Task: estimate the rev-vdW-DF2 result for the band of the Si-O stretch of OH bonded to Si (mixed with the bend of OH bonded to Si; motion of the slab's own bonds; the 2nd highest in wavenumber of 3 such; 3 modes per cell) at the reacting site after the step O-H* + SiPh(OMe)3 → O-SiPh(OMe)2* + MeOH on low-cristobalite SiO2(101) (single-silanol coverage: 4.9 nm⁻²) (lateral cell size 1.6 nm²) (remark: the product may have lower forms).
Answer: average length of the bonds undergoing the stretching vibration 1.636 angstrom

Task: estimate the PBEsol result for the band of the C-C stretch of CH3 bonded to C (mixed with the rock of CH3 bonded to C; the 3rd highest in wavenumber of 3 such; 4 modes per cell) at the reacting site after the step Si-H* + Hf(NEt2)4 → Si-Hf(NEt2)3* + HNEt2 on H-terminated Si(100)-(2×1) (one H per dimer atom) (lateral cell size 1.2 nm²) (remark: the product may have lower forms).
Answer: average length of the bonds undergoing the stretching vibration 1.519 angstrom